Calculated properties

monoclinic SiS2 (silicon disulfide) (P21/c), Pt dopant on a Si site, 1-in-12 replacement | B1WC | calculated gap between the highest occupied and lowest unoccupied levels 1.767 eV
InSb (indium antimonide), Ti dopant on an In site, 1-in-16 replacement | WC (remark: doubtful: the moment doesn't fit the electron count, so bands are partly filled on this k-mesh) | calculated gap between the highest occupied and lowest unoccupied levels 0.000 eV
CsSrN9 (C2/c), S substituting for N (site 2 of 5), 1 in 36 | PBEsol | calculated gap between the highest occupied and lowest unoccupied levels 0.932 eV
trigonal In6N5As (P3m1), neutral In-site vacancy (site 3 of 6), 36 atoms per supercell | MS0 (remark: doubtful: the moment doesn't fit the electron count, so bands are partly filled on this k-mesh) | calculated gap between the highest occupied and lowest unoccupied levels 0.000 eV
anticotunnite lithium oxide, Re dopant on a Li site (3-fold site), Re doping level: 12.5% | MN15 (remark: doubtful: the moment doesn't fit the electron count, so bands are partly filled on this k-mesh) | calculated gap between the highest occupied and lowest unoccupied levels 0.000 eV | total magnetic moment per cell 0.667 Bohr magnetons | highest spin magnetic moment among all atomic sites 0.856 Bohr magnetons
triclinic HfZrTiPdNi3As4 (P1), neutral Ni-site vacancy (4-fold site), 33 atoms per supercell | TM | calculated gap between the highest occupied and lowest unoccupied levels 0.000 eV
tetragonal TiTe (titanium monotelluride) (I41md) | HSE06 | calculated gap between the highest occupied and lowest unoccupied levels 0.021 eV
Ruddlesden-Popper Sr2TiO4 (I4/mmm), Ag substituting for Ti, 1 in 5 | HSE12s | calculated gap between the highest occupied and lowest unoccupied levels 1.970 eV | total magnetic moment per cell 1 Bohr magnetons | highest spin magnetic moment among all atomic sites 0.432 Bohr magnetons
rhombohedral Bi6MoO12 (R-3), Ge dopant on a Bi site, 1-in-18 replacement | r2SCAN | calculated gap between the highest occupied and lowest unoccupied levels 0.620 eV
cubic Ru3Sn7 (Im-3m), Sb dopant on a Sn site (4-fold site), 1-in-28 replacement | OFR2 | calculated gap between the highest occupied and lowest unoccupied levels 0.000 eV
rhombohedral HgCdSTe (R3m), As dopant on a S site, 1-in-7 replacement | r2SCAN | calculated gap between the highest occupied and lowest unoccupied levels 0.000 eV
trigonal CdHgSeTe (P3m1), neutral Cd-on-Hg antisite (next to 4 Te), 48 atoms per supercell | LDA | calculated gap between the highest occupied and lowest unoccupied levels 0.000 eV
orthorhombic CdHg2S2Se (Cmc21) | AM05 | calculated gap between the highest occupied and lowest unoccupied levels 0.015 eV
monoclinic Cd3Hg3S2Te4 (Pm), neutral Cd-site vacancy (next to 4 Te), 24 atoms per supercell | LDA | calculated gap between the highest occupied and lowest unoccupied levels 0.000 eV
trigonal Cd7ZnSe5Te3 (P3m1), Br dopant on a Se site (site 3 of 5), 1-in-15 replacement | HSE06 | calculated gap between the highest occupied and lowest unoccupied levels 0.000 eV
Ta5S8, W dopant on a Ta site (site 1 of 3) in a sheet, 1-in-10 replacement | vdW-DF-cx | calculated gap between the highest occupied and lowest unoccupied levels 0.000 eV
trigonal lithium niobate, Pd dopant on a Li site, 1-in-14 replacement | HSE06 | calculated gap between the highest occupied and lowest unoccupied levels 2.116 eV | total magnetic moment per cell 1 Bohr magnetons | highest spin magnetic moment among all atomic sites 0.763 Bohr magnetons
monoclinic Ga7P2As4Sb (Cm) | PBEsol | calculated gap between the highest occupied and lowest unoccupied levels 0.000 eV
tetragonal spinel GeCu2O4 | SOGGA | calculated gap between the highest occupied and lowest unoccupied levels 0.000 eV
β-KP2SbSe6 (P21), neutral Se-on-Sb antisite, 40-atom cell | CAM-B3LYP | calculated gap between the highest occupied and lowest unoccupied levels 3.615 eV | total magnetic moment per cell 1 Bohr magnetons | highest spin magnetic moment among all atomic sites 0.315 Bohr magnetons
Cu3PSe4 (Pmn21) | LDA | calculated gap between the highest occupied and lowest unoccupied levels 0.021 eV
orthorhombic Al4As3Sb (I212121), neutral interstitial H, 32 atoms per supercell | PBEsol+D3(BJ) | calculated gap between the highest occupied and lowest unoccupied levels 0.000 eV
orthorhombic HgZn5S3Se3 (Pmm2), neutral Hg-on-S antisite (site 3 of 3), 24 atoms per supercell | HSEsol+SOC | calculated gap between the highest occupied and lowest unoccupied levels 0.156 eV
rhombohedral InGa2Al4N7 (R3m), neutral Al-site vacancy (site 4 of 4), 42 atoms per supercell | DSH | calculated gap between the highest occupied and lowest unoccupied levels 0.898 eV | total magnetic moment per cell 3 Bohr magnetons | highest spin magnetic moment among all atomic sites 0.708 Bohr magnetons
orthorhombic SiGe (Pmm2), Mg dopant on a Si site (site 3 of 5), 1-in-16 replacement | LDA | calculated gap between the highest occupied and lowest unoccupied levels 0.000 eV
tetragonal ScAsS (P4/nmm), neutral S-on-As antisite, 48 atoms per supercell | HSE06 | calculated gap between the highest occupied and lowest unoccupied levels 0.000 eV
trigonal SrSn2 (P-3m1) | HSE06 | calculated gap between the highest occupied and lowest unoccupied levels 0.000 eV
tetragonal HfTi3Zn4 (P4/mmm) | PBEsol | calculated gap between the highest occupied and lowest unoccupied levels 0.000 eV
LuHCl, C dopant on a H site in a sheet, 1-in-8 replacement | HSE06 (remark: doubtful: the run may have ended in a false, metastable or unconverged electronic or spin state) | calculated gap between the highest occupied and lowest unoccupied levels 0.439 eV
rhombohedral Ba2LaRuO6 (R-3), F dopant on an O site, 1-in-18 replacement | HISS (remark: not the ground state) | calculated gap between the highest occupied and lowest unoccupied levels 1.069 eV | total magnetic moment per cell 8 Bohr magnetons | highest spin magnetic moment among all atomic sites 2.019 Bohr magnetons
monoclinic SnGeSi14 (Cm) | LDA | calculated gap between the highest occupied and lowest unoccupied levels 0.000 eV
triclinic Bi5SbSe2Te7 (P1), neutral Bi-on-Te antisite (site 6 of 7), 30 atoms per supercell | rVV10 | calculated gap between the highest occupied and lowest unoccupied levels 0.000 eV